First-principles data

According to r2SCAN, InGaZnO4 (R3m) with S on 2.78% of the O sites (1.4×10²¹ cm⁻³) (crystal with Ga and Zn in separate layers, periodic array of neutral dopants, site beside 1 Ga and 3 Zn, at the undoped r2SCAN lattice, site symmetry m) (remark: not checked against measurements; the cell's shape limits the site symmetry; another form is close in energy, and other methods may prefer it) has a mean nearest-neighbor distance of S of 2.242 Å, a shortest nearest-neighbor distance of S of 2.229 Å, a longest nearest-neighbor distance of S of 2.280 Å, a displacement of S from the lattice site of 0.20 Å and a mean nearest-neighbor distance of the replaced atom in the undoped host of 1.988 Å.